First-principles data

* tetragonal NiAu2Zn (#123): HISS (remark: doubtful) D(E) averaged from about 0.4 eV below to about 0.4 eV above E_F 0.202 states/eV per atom
* hexagonal ordered Sc5Sb1.5As1.5 (#189), tin dopant on an arsenic site (SnAs), 1 in 6: r2SCAN+SOC D(E) averaged from about 0.4 eV below to about 0.4 eV above E_F 0.753 states/eV per atom
* tetragonal Ca5LaAg4Ga2 (#123), middle pair: DFT (PBEsol) D(E) averaged from about 0.4 eV below to about 0.4 eV above E_F 0.677 states/eV per atom
* orthorhombic Mg2YAg (#63): OFR2 D(E) averaged from about 0.4 eV below to about 0.4 eV above E_F 0.633 states/eV per atom